DFT results

We ran DFT-LDA on tetragonal ordered In0.5Ga0.5As0.5Sb0.5(110) (P4mm, tetragonal) (10.8 Å thick film) and found that its electronic DOS in a window of about ±0.2 eV centered on the Fermi energy is 0.283 states/eV per atom.